Calculations on Ge2InSb3Se8 (C222) with PET-OMat-S (machine-learned potential) yield a volume of 26 Å³ per atom.
With SevenNet-0 (machine-learned potential), we obtain for ThGd (Pm-3m) (remark: not the ground state) a volume of 32 Å³ per atom.
Calculations on BaSrPb2O6 (Fm-3m) with WC yield a volume of 16 Å³ per atom.
Calculations on In2PAs (R-3m) with MACE-MPA-0 (machine-learned potential) yield a volume of 22 Å³ per atom.
With PBEsol, we obtain for In4PAs3 (P-43m) a volume of 27 Å³ per atom.
With MACE-MPA-0 (machine-learned potential), we obtain for K2ZnZrO4 (F-43m) a volume of 23 Å³ per atom.
Calculations on Ga2NAs (P-4m2) with MACE-MPA-0 (machine-learned potential) (remark: doubtful: it relaxed to a cell whose proportions differ from the given one's by over 8%) yield a volume of 17 Å³ per atom.
Calculations on In2GaBTe6 (P-6m2) with PBEsol yield a volume of 29 Å³ per atom.
Calculations on AgHgClBr (P3m1) with PBEsol yield a volume of 30 Å³ per atom.
With PBE+U, we obtain for CaFe2B2O7 (R-3c) a volume of 15 Å³ per atom.
Calculations on CdMgC2S6 (R-3) (+0.5% biaxial strain in the (0001) plane) with r2SCAN yield a volume of 19 Å³ per atom.
With PBEsol, we obtain for TaNbW2Mo2 (Amm2) (+2% uniaxial strain parallel to [010]) a volume of 16 Å³ per atom.
With SevenNet-0 (machine-learned potential), we obtain for TiTaAl4 (Imma) (biaxially strained by +1.6% in the (100) plane) a volume of 16 Å³ per atom.
Calculations on InAlZnO4 (R3m) with MACE-MPA-0+D3(BJ) (machine-learned potential) yield a volume of 11 Å³ per atom.
With PBEsol, we obtain for TaIrAl2 (I-4m2) (+1.2% uniaxial strain parallel to [110]) a volume of 15 Å³ per atom.
Calculations on Si2GeSn (P3m1) (+0.8% uniaxial strain parallel to [11-20]) with GFN1-xTB (tight binding) yield a volume of 25 Å³ per atom.
With PBEsol, we obtain for Nb2FePt3 (R-3m) (remark: not the ground state) a volume of 15 Å³ per atom.
Calculations on TaTiCN (P4/mmm) with PBEsol yield a volume of 10 Å³ per atom.
Calculations on Zr2Nb2MoC5 (R-3m) with r2SCAN yield a volume of 12 Å³ per atom.
With PBEsol, we obtain for HfZr3Si4S4 (I4mm) a volume of 16 Å³ per atom.
With PBEsol, we obtain for B20 CoSi (P213) a volume of 11 Å³ per atom.
Calculations on Ni3Sn2Bi2 (C2/m) with PET-OMat-S (machine-learned potential) yield a volume of 20 Å³ per atom.
Calculations on Ba2ZrTiSe6 (Pmm2) with PBE yield a volume of 28 Å³ per atom.
With SevenNet-l3i5 (machine-learned potential), we obtain for Hf2Zr2TiN5 (R-3m) (biaxially strained by -1% in the (0001) plane) a volume of 11 Å³ per atom.